First-principles data

rev-vdW-DF2 predicts that breakdown of CH3C(C)CHC(C)CH3 already adsorbed on ruthenium (0001) into CH3C(C)CH* and CH3CC* has a C-C distance in the transition state (breaking bond) of 2.09 Å, a magnitude of the transition state's imaginary frequency (rigid slab) of 371 cm-1, a net Bader charge on the adsorbate in the transition state of -1.14 e and a zero-point correction to the forward barrier of -0.10 eV.